DFT results

With PET-OMat-S (machine-learned potential), we obtain for Ag1 Ga1 Hg2 Te4 [I$\bar{4}$2m] a bulk elastic modulus of 35 GPa.
Calculations on Sc4P3Bi [Pm-3m] (on the lattice of Y4P3Bi) with MACE-MPA-0 (machine-learned potential) yield a bulk elastic modulus of 32 GPa.
Calculations on ZnIrF6 [P-31c] with SevenNet-0 (machine-learned potential) yield a bulk elastic modulus of 30 GPa.
Calculations on Mn1 Nb2 Zr1 [P4/mmm] with SevenNet-l3i5 (machine-learned potential) yield a bulk elastic modulus of 139 GPa.
With HSE06, we obtain for Cu2 Ni1 Sn4 [C2/m] a bulk elastic modulus of 86 GPa.
With PBEsol, we obtain for Pd1 Pt5 Ta4 [P4/mmm] a bulk elastic modulus of 260 GPa.
With PBEsol, we obtain for rubidium niobate (RbNbO$_3$) [R3m] (remark: doubtful: the cell is unstable against strain in DFT) a bulk elastic modulus of 106 GPa.
Calculations on barium zinc tungstate (Ba$_2$ZnWO$_6$) [Fm$\bar{3}$m] with SevenNet-l3i5 (machine-learned potential) yield a bulk elastic modulus of 122 GPa.
Calculations on Mo1 N3 Ta1 W1 [R3] with MACE-MPA-0 (machine-learned potential) yield a bulk elastic modulus of 428 GPa.
With MACE-MPA-0 (machine-learned potential), we obtain for TiNb6In [Amm2] a bulk elastic modulus of 157 GPa.
With PBEsol, we obtain for Co1 Fe1 Ge1 Re1 [F$\bar{4}$3m] a bulk elastic modulus of 253 GPa.
With PBEsol, we obtain for ZrGe3 [Cmcm] a bulk elastic modulus of 110 GPa.